First-principles data

Calculations on Gd3Ni2Si2N3 (I4/mmm) with r2SCAN meta-GGA (remark: the magnetic order is undecided) yield a largest site-resolved magnetic moment of 6.94 Bohr magnetons, a saturation magnetic polarisation J_s of 0.00 T, an abs(P(E_F)) of 0.00 % and an energy of the lowest non-ferromagnetic order relative to the ferromagnetic state of -5 meV per magnetic atom. Calculations on rhombohedral Zr2Y2N3 (#166) with r2SCAN meta-GGA (remark: the magnetic order is undecided) yield a largest site-resolved magnetic moment of 0.15 Bohr magnetons, a saturation magnetic polarisation J_s of 0.11 T, an abs(P(E_F)) of 3 % and an energy of the lowest non-ferromagnetic order relative to the ferromagnetic state of 1 meV per magnetic atom.